Calculated properties

With r2SCAN + T-matrix, we obtain for arsenic incorporated on the nitrogen sublattice (As(N)) in β-silicon nitride (N(6h) site, q = 0, As relaxed off-center) (remark: not checked against measurements; this method makes the pure crystal's conductivity far too high) a lowest-lying phonon scattering resonance frequency, phase-shift derived, sharp or broad of 3.4 THz. With HSE06 on r2SCAN+rVV10 geometries, we obtain for oxygen-deficient ferroelectric o-phase Hf₀.₅Zr₀.₅O₂ (Pca2_1), uncompensated, O-site vacancy fraction 3.12% (biaxially strained (-2%) (001) film, single Hf₁₆Zr₁₆O₆₂ SQS, coherent polarization reversal, O-crossing path through Pbcm (cation planes traversed)) (remark: not checked against measurements) a ferroelectric switching energy barrier of 145.5 meV per formula unit. Calculations on the etch step *AlCl + *OH + HF(g) → *AlCl-F + H2O(g) (HF turning OH into H2O) on chlorinated (0001) surface of α-Al₂O₃ bearing 5.1 terminal chlorine atoms and 5.1 bridging OH groups per square nanometer (cell area 1.37 nm²) with r2SCAN+rVV10 yield a shift in the out-of-plane dipole per cell relative to the pre-step surface (positive toward vacuum, after reaction and loss of any volatile product) of -0.05 e Å. With CCSD(T)//ωB97X-D3(BJ), we obtain for the protonolysis reaction Si(CH₃)₄(g) + CH₃CH₂OH(g) → Si(CH₃)₃(OCH₂CH₃)(g) + CH₄(g) a ΔH_r(T = 298 K) of -110.6 kJ mol⁻¹. With PBEsol on r2SCAN geometries, we obtain for interstitial La in low-density vitreous SiO₂ (net charge 0, mean of per-cell minimum-energy sites) (remark: not checked against measurements; the glass is a bond-switching model) an incorporation energy with respect to bulk La of 0.66 eV and a solution energy relative to a free La atom of -4.08 eV. With PBEsol ΔSCF on r2SCAN+rVV10 geometries, we obtain for a surface Zn atom (bonded to 2 F and 2 O, and to O of the adsorbate; 1.0 Å below the adsorbate-free surface's top heavy atom) beside reacted hexafluoroacetylacetone (enol) (split into C5HF6O2 (on Zn) and H (on O)) on fluorinated wurtzite ZnO(101̄0) (F coverage 11.9 nm⁻²) (adsorbate coverage of 0.75 per nm²) (remark: its lab check passed, but had no case like this; the surface is metastable, as it has a lower form; other products may be lower) a XPS chemical shift of Zn 2p3/2 from the substrate component of 0.32 eV. Calculations on Y/Ta-substituted SrZrO₃ in the perovskite structure (1 Zr-site Y and 1 Zr-site Ta per 8 f.u.) (space group P1̄, lowest-energy configuration sampled, fully relaxed at zero pressure) with r2SCAN+rVV10 (remark: not checked against measurements) yield an average bond length d_av of Y of 2.213 Å, a shortest Y–ligand distance of 2.194 Å, an effective coordination number of Y of 6, a maximum deviation of yttrium from its ideal crystallographic position of 0.00 Å and a maximum deviation of oxygen from its ideal crystallographic position of 0.55 Å. With r²SCAN, we obtain for Cuᵢ diffusion in tantalum nitride [P6̄2m] a Bader charge of Cu in the lowest-energy configuration of -0.78 e, a Cu magnetic moment in the lowest-energy configuration of 0 μ_B, a defect-induced volume change upon relaxation, lowest-energy state of 15.7 Å^3, a nearest copper-nitrogen separation in the lowest-energy state of 1.94 Å and a nearest copper-tantalum separation in the lowest-energy state of 2.27 Å. With PBEsol (partly with r2SCAN force constants) + T-matrix and Boltzmann transport, we obtain for iridium incorporated on the gallium sublattice (Ir(Ga)) in beta-gallium oxide (1 × 10²⁰ charge-neutral defects per cm³ on octahedral gallium sites) (remark: the same calculation in r2SCAN missed its lab check) a mean inverse phonon lifetime at 1.5 THz from defect-induced force-constant changes alone of 0.59 ns⁻¹, a mean inverse phonon lifetime at 2 THz from defect-induced force-constant changes alone of 2.2 ns⁻¹, a mean inverse phonon lifetime at 3 THz from defect-induced force-constant changes alone of 11 ns⁻¹, a mean inverse phonon lifetime at 4 THz from defect-induced force-constant changes alone of 27 ns⁻¹ and a mean inverse phonon lifetime at 6 THz from defect-induced force-constant changes alone of 51 ns⁻¹. With r2SCAN+rVV10//rev-vdW-DF2, we obtain for the reaction Rh(EtCp)(chd)* → Rh(chd)* + (EtCp)* on Rh(211) precovered with 7.9 O per nm² (1.78 nm² cell, chd: 1,3-cyclohexadiene) (remark: the same calculation in rev-vdW-DF2 missed its lab check on clean surfaces' barriers; a lower path may have been missed; the slab's lower magnetic state isn't used) an E_a,app (from the gas-phase reactant) of -1.47 eV. With r2SCAN+rVV10, we obtain for the reaction GeH4(g) → GeH3* + H* (dissociative adsorption; GeH3 goes to the Ga atom and H to the P atom) at two bonded surface atoms (bare Ga and bare P) on clean GaP(110) (1.25 nm² cell) a Δμ_z per cell at the TS relative to the surface before reaction (z along the outward normal) of 0.05 e Å and a change in the supercell dipole normal to the surface (positive outward), products adsorbed vs. before the step of 0.00 e Å. Calculations on the band of the bend of OH bonded to Al and Zn (the lower in wavenumber of 2 such; one mode per cell) at the reacting site after the step O-AlCl2* + H2O → O-AlCl(OH)* + HCl (earlier: AlCl3 monomer binds at O-H and loses Cl as HCl) on amorphous InGaZnO4 with 6.9 OH per nm² (1.2 nm² cell) with rev-vdW-DF2 (remark: such values missed their lab check in r2SCAN+rVV10; one small patch, and a learned potential made the glass; the product may have lower forms) yield a harmonic frequency of 473 cm^-1. Calculations on Zn on Sn's site next to a vacancy of O in rutile SnO2 [P42/mnm] (in its lowest form at each charge) with HSE (remark: the supercell may bias an open shell's anisotropy; a charge isn't stable at this strain; not checked against measurements) yield a change in defect formation energy at -2% biaxial strain in the (001) plane for charge state +1, with the Fermi level at the VBM of 20 meV. Calculations on a single H adatom on bare NiSi(010), in the setting Pnma, whose b is the shortest axis with r2SCAN+rVV10 (remark: the thin slab distorts; the surface is metastable, as it has a lower form) yield a distance to the closest Ni atom at the transition state for the easiest surface hop of 1.62 Å, a saddle-point height over the outermost atom of the clean surface, lowest-energy hopping path of 0.82 Å, an atoms-in-molecules (AIM) charge at the saddle point of the minimum-barrier hop of -0.36 e and an abs(m_s) of the adatom from Hirshfeld partitioning, saddle point of the lowest-barrier hop of 0.00 μ_B. Calculations on an ordered monolayer of the thiol C11H25NS (R-SH → RS* + H*, R = 11-aminoundecyl, H* on a surface anion) on pristine (101̄0) face of GaN (2.43 molecules/nm², 2 per cell) with rev-vdW-DF2 (remark: not checked against measurements) yield a ΔE_rxn per molecule (vs uncoated surface + gas, negative if favourable) of -3.57 eV and a reaction energy per unit area relative to the uncoated surface and gas-phase molecules (negative = favorable) of -8.7 eV/nm². Calculations on perovskite BaZrO3 with 2 interstitial H and 1 Ba vacancy in 8 formula units (lowest arrangement found, stress-free, space group Pmm2, pseudocubic axes a ≤ b ≤ c) with LDA (remark: not checked against measurements) yield an a-axis lattice constant of 4.119 Å, a cell length b of 4.143 Å, a c of 4.169 Å, a volume per formula unit of 71.14 Å^3 and a mean angle subtended at a shared anion by adjacent octahedral cations of 166.7 deg.